Simulation summary

Calculations on cubic RhSbSe [P2$_1$3] with TM yield a volume of 20 Å³/atom.
Calculations on monoclinic Rb$_4$HClBr$_2$ [P2/m] (-2% [001] uniaxial strain) with CHGNet 0.3.0+D3(BJ) (machine-learned potential) yield a volume of 37 Å³/atom.
Calculations on orthorhombic tin lead silicide Sn$_2$Pb$_3$Si$_3$ [Cmm2] (ε$_{biax}$ = +1% in the (001) plane) with vdW-DF-cx yield a volume of 32 Å³/atom.
Calculations on tetragonal V-Ag-Ga compound VAgGa$_2$ [P4/mmm] with AM05 yield a volume of 15 Å³/atom.
Calculations on 2H-tin(IV) sulfide [P-3m1] with vdW-DF2 yield a volume of 26 Å³/atom.
With DFT (r2SCAN), we obtain for TaAu5 [C2/m] (+3% biaxial strain in the (001) plane) a volume of 18 Å³/atom.
Calculations on rhombohedral Al$_2$C$_3$N$_6$ [R-3c] with SevenNet-l3i5 (machine-learned potential) yield a volume of 11 Å³/atom.
With PET-MAD-S 1.6 (machine-learned potential), we obtain for V4Pd [I4/mmm] a volume of 14 Å³/atom.
Calculations on orthorhombic Ag-Cu-Al compound AgCuAl [Fmmm] with DFT (r2SCAN) yield a volume of 15 Å³/atom.
With DFT (r2SCAN), we obtain for orthorhombic cesium gold iodide Cs$_3$Au$_2$I [Immm] a volume of 52 Å³/atom.
Calculations on tetragonal strontium palladium phosphide SrPdP [I4$_1$md] with MACE-MPA-0 (machine-learned potential) yield a volume of 22 Å³/atom.
With HSE03, we obtain for rhombohedral KSbTe$_2$ [R3m] a volume of 36 Å³/atom.
With DFT (r2SCAN), we obtain for trigonal Ga$_3$Pb$_3$Ge$_2$SbO$_{14}$ [P321] a volume of 14 Å³/atom.
Calculations on hexagonal Zr-Ag compound ZrAg$_5$ [P-62m] with PET-OMAD-S (machine-learned potential) yield a volume of 17 Å³/atom.
Calculations on rhombohedral ordered In$_{0.2}$Sc$_{0.2}$Al$_{0.6}$N [R3m] with DFT (PBEsol) yield a volume of 12 Å³/atom.
With hybrid DFT (HSE06), we obtain for trigonal calcium yttrium copper germanide CaYCu$_2$Ge$_2$ [P-3m1] a volume of 20 Å³/atom.